Computed values

We ran B2GP-PLYP-D3(BJ)//ωB97X-D3(BJ) on the gas-phase dissociative ionization e⁻ + Mo(OMe)4 → Mo(OMe)3⁺ + OCH3 + 2 e⁻ (remark: not checked against measurements; a ground state's spin is unsure) and found that its thermochemical threshold energy at 0 K is 9.50 eV.

We ran ωB97M-V//ωB97X-D3(BJ) on dissociative electron capture by Ta(SH)2 in the gas phase giving Ta(SH) + SH⁻ (remark: not checked against measurements; a ground state's spin is unsure) and found that its thermochemical threshold energy at 0 K is 1.73 eV.

When the appearance of Be⁺ from gas-phase BeF under electron impact (co-products: F + 2 e⁻) is calculated with ωB97M-V//ωB97X-D3(BJ) (remark: not checked against measurements; unsure, as CCSD(T) disagrees), the thermochemical threshold energy at 0 K is 14.71 eV.

When the gas-phase DI process e⁻ + SnCl2(OH2) → 2e⁻ + SnCl2⁺ + H2O is calculated with B2GP-PLYP-D3(BJ)//ωB97X-D3(BJ) (remark: not checked against measurements), the thermochemical threshold energy at 0 K is 10.59 eV.

When MgI⁻ formation through loss of neutral OH in DEA to gaseous MgI(OH) is calculated with ωB97M-V//ωB97X-D3(BJ) (remark: not checked against measurements), the thermochemical threshold energy at 0 K is 2.81 eV.

When the gas-phase dissociative ionization e⁻ + TiH(NHMe)3 → Ti(NHMe)3 + H⁺ + 2 e⁻ is calculated with PBE0-D3(BJ)//ωB97X-D3(BJ) (remark: not checked against measurements), the thermochemical threshold energy at 0 K is 16.24 eV.

We ran r²SCAN-D4//ωB97X-D3(BJ) on the gas-phase dissociative electron attachment e⁻ + CoOF → CoF⁻ + O (remark: not checked against measurements) and found that its thermochemical threshold energy at 0 K is 3.48 eV.

We ran PBE0-D3(BJ)//ωB97X-D3(BJ) on the gas-phase dissociative ionization e⁻ + Zr(NMe2)2 → Zr(NMe2)⁺ (rearranged) + NMe2 + 2 e⁻ (remark: not checked against measurements; a ground state's spin is unsure) and found that its thermochemical threshold energy at 0 K is 9.36 eV.

When the gas-phase reaction e + SiCl3(NCO) → NCO⁺ + SiCl3 + 2e is calculated with CCSD(T)//ωB97X-D3(BJ) (remark: not checked against measurements), the thermochemical threshold energy at 0 K is 16.81 eV.

We ran r²SCAN-D4//ωB97X-D3(BJ) on the gas-phase dissociative electron attachment e⁻ + Sb(NMe2)2 → Sb(NMe2) + NMe2⁻ (remark: not checked against measurements; a ground state's spin is unsure) and found that its thermochemical threshold energy at 0 K is 1.49 eV.

When the gas-phase dissociative electron attachment e⁻ + HOCO → CO2⁻ + H (parent molecule: hydroxyformyl radical) is calculated with ωB97M-V//ωB97X-D3(BJ) (remark: not checked against measurements), the thermochemical threshold energy at 0 K is 0.48 eV.

We ran PBE0-D3(BJ)//ωB97X-D3(BJ) on the gas-phase dissociative electron attachment e⁻ + WCl5 → WCl4⁻ + Cl (remark: not checked against measurements) and found that its thermochemical threshold energy at 0 K is 0.66 eV.

When the gas-phase ion-pair formation e⁻ + Ru(allyl)I → RuI⁻ + allyl⁺ + e⁻ is calculated with ωB97M-V//ωB97X-D3(BJ) (remark: not checked against measurements), the thermochemical threshold energy at 0 K is 9.49 eV.

We ran B2GP-PLYP-D3(BJ)//ωB97X-D3(BJ) on the gas-phase ion-pair formation e⁻ + Rh(EtCp)(C2H4) → Rh(EtCp)⁻ + C2H4⁺ + e⁻ (remark: not checked against measurements) and found that its thermochemical threshold energy at 0 K is 11.92 eV.

We ran B2GP-PLYP-D3(BJ)//ωB97X-D3(BJ) on the gas-phase DI process e⁻ + MoBr(CO) → 2e⁻ + MoBr⁺ + CO (remark: not checked against measurements) and found that its thermochemical threshold energy at 0 K is 9.43 eV.

We ran CCSD(T)//ωB97X-D3(BJ) on the gas-phase dissociative ionization e⁻ + GeH2(iBu) → GeH2⁺ (as loosely held pieces) + iBu + 2 e⁻ (remark: not checked against measurements) and found that its thermochemical threshold energy at 0 K is 10.97 eV.

We ran ωB97M-V//ωB97X-D3(BJ) on the gas-phase dissociative ionization e⁻ + isoprene → CH3C(CH2)CHCH + H⁺ + 2 e⁻ (parent molecule: 2-methyl-1,3-butadiene) and found that its thermochemical threshold energy at 0 K is 18.17 eV.

We ran r²SCAN-D4//ωB97X-D3(BJ) on the gas-phase dissociative ionization e⁻ + ZrO(OH)2 → Zr(OH)2⁺ + O + 2 e⁻ (remark: not checked against measurements) and found that its thermochemical threshold energy at 0 K is 13.60 eV.

We ran PBE0-D3(BJ)//ωB97X-D3(BJ) on SnCl(NH2)⁺ formation from gas-phase SnCl2(NH2) (e⁻ + SnCl2(NH2) → SnCl(NH2)⁺ + Cl + 2e⁻) (remark: not checked against measurements) and found that its thermochemical threshold energy at 0 K is 10.97 eV.

When the gas-phase dissociative electron attachment e⁻ + YCl3(NCMe) → YCl2(NCMe)⁻ (rearranged) + Cl (NCMe: acetonitrile) is calculated with r²SCAN-D4//ωB97X-D3(BJ) (remark: not checked against measurements), the thermochemical threshold energy at 0 K is 1.87 eV.

We ran PBE0-D3(BJ)//ωB97X-D3(BJ) on the gas-phase ion-pair formation e⁻ + SeH(NCO) → SeH⁺ + NCO⁻ + e⁻ (remark: not checked against measurements) and found that its thermochemical threshold energy at 0 K is 8.89 eV.

We ran B2GP-PLYP-D3(BJ)//ωB97X-D3(BJ) on the gas-phase dissociative ionization e⁻ + Si(OMe)3(OEt) → Si(OMe)2(OEt)⁺ + OCH3 + 2 e⁻ (remark: not checked against measurements) and found that its thermochemical threshold energy at 0 K is 11.20 eV.

When the gas-phase dissociative ionization e⁻ + SiMe(OMe)3 → Si(OMe)3 + CH3⁺ + 2 e⁻ is calculated with r²SCAN-D4//ωB97X-D3(BJ) (remark: not checked against measurements), the thermochemical threshold energy at 0 K is 13.95 eV.

We ran B2GP-PLYP-D3(BJ)//ωB97X-D3(BJ) on the gas-phase dissociative ionization e⁻ + Ga(iPr)2 → Ga(iPr) + iPr⁺ + 2 e⁻ (remark: not checked against measurements) and found that its thermochemical threshold energy at 0 K is 8.42 eV.